Electrons in Mg(NO3)2 (Pa-3) was studied in HSE06 with spin–orbit coupling (remark: The electrons are so heavy that they may hop rather than move in bands, which the calculation assumes), where its Seebeck coefficient α for a doping density of 1e+18/cm³ at 300 K equals -850 uV/K, its Seebeck coefficient α for a doping density of 1e+19/cm³ at 300 K equals -652 uV/K, its Seebeck coefficient α for a doping density of 1e+20/cm³ at 300 K equals -453 uV/K and its Seebeck coefficient α for a doping density of 1e+21/cm³ at 300 K equals -252 uV/K.